DFT results

first intermediate in the aqueous cleavage of the Si-O bond of Si(OH)3-OCH3 (a cluster model of deposited SiO2) by H3PO4, 3 further explicit waters, etchant at 1 mol/L, associative path; at this point: adduct by ωB97M-V/SMD//B3LYP-D4 => Si–O(leaving group) Wiberg bond index 0.61, IAO partial charge of the central Si 1.87 e, leaving O atom charge (IAO) -0.79 e
second transition structure along the aqueous reaction pathway for water-induced Si–O scission in SiO₂ modeled as a Si(OH)₂F-OSiH₃ cluster, 1 further explicit water, in pure water, associative path; at this point: 2 H transfers by ωB97M-V/SMD//B3LYP-D4 => Si–O(leaving group) Wiberg bond index 0.52, IAO partial charge of the central Si 1.92 e, leaving O atom charge (IAO) -1.02 e
intermediate formed during Si–O scission of Si(OSiH₃)F₂-OSiH₃ (SiO₂ model cluster) by OH⁻ in water, 1 further explicit water, etchant at 1 mol/L, associative path; at this point: adduct by ωB97M-V/SMD//B3LYP-D4 => Si–O(leaving group) Wiberg bond index 0.64, IAO partial charge of the central Si 1.94 e, leaving O atom charge (IAO) -1.01 e
first transition state in the aqueous cleavage of the Si-O bond of SiH(CH3)2-OSiH3 (a cluster model of a silylated oxide or low-k film) by F⁻, 3 further explicit waters, etchant at 1 mol/L, associative path; at this point: Si-F forms by ωB97M-V/SMD//B3LYP-D4 => Si–O(leaving group) Wiberg bond index 0.56, IAO partial charge of the central Si 1.37 e, leaving O atom charge (IAO) -1.01 e, WBI(Si–F, forming) 0.20